Computed values

Task: estimate the WC result for bcc cobalt.
Answer: net spin moment 1.72 μ_B/atom
Measurements on it find a saturation moment per atom of 1.41 μB (bcc).

Q: What does DFT-PBE give for Sr₂TiZrO₆ (P4/mmm, No. 123)?
A: The calculated smallest valence-to-conduction band gap at the same k-point is 2.527 eV.

Task: estimate the PBE+D3(BJ) result for BiPF₁₀ (P1̄, No. 2) (+3% biaxial strain in the (010) plane).
Answer: conduction-band effective mass 1.92 mₑ

Task: estimate the rev-vdW-DF2 result for 3C-silicon carbide.
Answer: energy per atom referenced to the P3m1 structure -793.2 meV atom⁻¹

Q: What does MACE-MPA-0 (machine-learned potential) give for TaNbCN (P6̄, No. 174) (+0.75% biaxial strain in the (11-20) plane)?
A: The volume is 11.9 A^3/atom.

Q: What does SCAN give for CsPbI₂Br (Pmmm, No. 47) (started as P21/m)?
A: The calculated energy gap is 2.44 eV.

Task: estimate the DFT-PBEsol result for YNi₄B (P6/mmm, No. 191) (+3.6% biaxial strain in the (10-10) plane).
Answer: volume 12.5 A^3/atom

Task: estimate the DFT-PBEsol result for InGaN2 (P3m1) (+1% uniaxial strain along [0001], other dimensions held).
Answer: E_strained − E_unstrained 0.992 meV atom⁻¹ and σ (uniaxial, tension positive) 3.079 GPa

Q: What does DFT (r2SCAN) give for SnSi₃ (P3̄m1, No. 164) (remark: doubtful: the gap is so narrow that the bands may be crossed or inverted)?
A: The calculated energy gap is 0.10 eV.

Q: What does GFN1-xTB (tight binding) give for WMo3S8 (Pmm2) (+5.4% shear strain between [100] and [010]) (remark: doubtful: it relaxed to a cell whose proportions differ from the given one's by over 8%)?
A: The E_strained − E_unstrained is 1.163 meV atom⁻¹ and the shear component of the stress tensor is 0.338 GPa.

Task: estimate the HSEsol result for MnGeO₃ (manganese metagermanate) (R3c, No. 161) (at 10 GPa) (remark: not the ground state).
Answer: highest spin magnetic moment among all atomic sites 4.561 μB
When MnGeO3 (orthorhombic, Pbca) at ambient pressure is measured, the ordered moment is 4.27 μB (for Mn, 1.1 K, Mn II site).

Q: What does DFT-PBE give for zinc-blende SiGe (-0.75% biaxial strain in the (001) plane)?
A: The volume is 21.8 A^3/atom.